DFT results

HSE06 gives cadmium chromate (CdCrO4) (#63) a computed direct band gap of 3.50 eV.

HSE06 predicts that PtP2S6 (C2) has a computed direct band gap of 2.09 eV.

HSE06 gives rutile TiO2 (P42/mnm) a computed direct band gap of 3.38 eV. Measurements on it find a smallest direct gap of 3.2 eV (rutile).

HSE06 gives HgAs2O3 (#191) a computed direct band gap of 1.64 eV.